{"formula": "Ti4CoIrNi2Si4", "sg": "Pm, #6", "xc": "revPBE", "remark": "doubtful: it includes the strain energy of another functional's geometry", "ΔH_mix relative to Ti2IrNiSi2 (P21/m) and Ti2CoNiSi2 (P21/m) [meV atom⁻¹]": 0.570}